Calculated properties

gaseous BMe3(NHMe2)⁺, doublet, cation of: (dimethylamine)trimethylboron
functional: ωB97X-D3(BJ)
highest Hirshfeld spin population on one methyl ligand: 0.70
Hirshfeld spin population on the dimethylamine ligand: 0.03